Computed values

In2ZnTi3 (space group #123); DFT-LDA; enthalpy of formation: -0.23 eV/atom
Co2Pt3 (space group #65); BEEF-vdW; enthalpy of formation: -0.05 eV/atom
BiZr2As (space group #166); GGA-PBEsol; enthalpy of formation: -0.80 eV/atom
ScIn3O6 (space group #148); DFT-LDA (remark: doubtful: it includes the strain energy of another functional's geometry); enthalpy of formation: -2.37 eV/atom